Computed values

1. Y₄Sb₃S (Cmmm): r2SCAN+rVV10 formation energy from the elements -1.59 eV per atom